Simulation summary

[PBE0-D3(BJ)//ωB97X-D3(BJ)] dissociative attachment of a free electron to V(O)H (gas phase, products VO⁻ and H) (remark: not checked against measurements): thermochemical threshold at 0 K = 1.37 eV